First-principles data

DFT-LDA run on (110)-oriented tetragonal GaPdY₂ surface (P4/mmm), 12.4 Å slab (remark: doubtful: it includes the strain energy of another functional's geometry) finished: surface energy per unit area = 1.3 J/m^2
GGA-PBEsol run on (010)-oriented orthorhombic Al₅AsNP₃ surface (Imm2), 3.8 Å slab finished: surface energy per unit area = 0.8 J/m^2
EAM (force field) run on (100)-oriented beta′-Cu₄Ti surface, 11.6 Å slab finished: surface energy per unit area = 1.8 J/m^2
HSE run on (010)-oriented monoclinic Hf₂Te₃ surface (P2₁/m), 9.7 Å slab (remark: doubtful: it includes the strain energy of another functional's geometry) finished: surface energy per unit area = 0.6 J/m^2
PET-OMAD-S (machine-learned potential) run on (110)-oriented orthorhombic BiCuF₂S surface (Cmcm), 11.0 Å slab finished: surface energy per unit area = 0.3 J/m^2
PET-OMAD-S (machine-learned potential) run on (100)-oriented orthorhombic AsGa₃In₂Sb₄ surface (Imm2), 8.7 Å slab finished: surface energy per unit area = 0.5 J/m^2
GGA-PBEsol run on V2RhPd2 (I4/mmm), (110) surface, 5.7 Å film finished: surface energy per unit area = 2.6 J/m^2
r²SCAN run on anatase-type ZrO2 (I41/amd), (110) surface, 5.7 Å film finished: surface energy per unit area = 1.6 J/m^2; vs expt.: ZrO2 (monoclinic, P21/c): mean surface energy = 2.9 J/m² (surface enthalpy, hydrated surface, averaged over facets, calorimetry on nanoparticles)
HSE run on (010)-oriented orthorhombic GeNb₅ surface (Cmmm), 6.8 Å slab (remark: doubtful: it includes the strain energy of another functional's geometry) finished: surface energy per unit area = 2.8 J/m^2
GGA-PBEsol run on (110)-oriented tetragonal Au₈V surface (I4/mmm), 18.5 Å slab (remark: not the ground state) finished: surface energy per unit area = 1.1 J/m^2
vdW-DF3-opt2 run on TaMo3 (C2/m), (100) surface, 7.9 Å film (remark: doubtful: it includes the strain energy of another functional's geometry) finished: surface energy per unit area = 3.7 J/m^2
DFT-LDA run on (110)-oriented orthorhombic GeRhY surface (Pnma), 9.1 Å slab (remark: doubtful: it includes the strain energy of another functional's geometry) finished: surface energy per unit area = 2.0 J/m^2